Formula, Space group, System, Method, Remark, Result
WNi4, #87, -, PET-OMat-S (machine-learned potential), -, elastic stiffness coefficient c44 134.6 GPa; Poisson's ratio (Hill) 0.322; polycrystalline P-wave velocity 5.358 km s⁻¹; polycrystalline transverse sound velocity 2.748 km s⁻¹; Debye temperature from elastic wave velocities 404.1 K
indium sulfide, #9, -, PBEsol, -, average electron effective mass 0.19 m0
HfTi2S4Se2, #164, -, r²SCAN+D3(BJ), -, cell volume per atom 21.1 Å³/atom
ZrRuCuAl, F-43m, -, PBEsol, -, density 7.786 g/cm^3; mean distance to the closest neighbouring atom 2.696 Å; unit-cell parameter a 6.226 Å; mean distance d_avg of the 8 nearest atoms from the Cu site 2.696 Å
TiLiAu, I4mm, on the lattice of TiPdAu, mTASK, -, average DOS within approximately ±0.2 eV of the Fermi level 0.496 states/eV per atom; mean Fermi speed 3.794 10⁵ m/s; near-EF spin polarization 27.19 %; maximum atom-resolved spin moment 1.069 Bohr magnetons
RbUO3Cl, #11, +3% uniaxial strain along [100], PBEsol, -, calculated energy gap 1.83 eV
Mg6CuGa, #38, -, r2SCAN, "doubtful: the k-mesh, or the interpolation on it, may be too coarse", average DOS within approximately ±0.2 eV of the Fermi level 0.265 states/eV per atom
Hf2PdNi3Al2, #156, -1% uniaxial strain along [11-20], vdW-DF2, -, average DOS within approximately ±0.2 eV of the Fermi level 0.611 states/eV per atom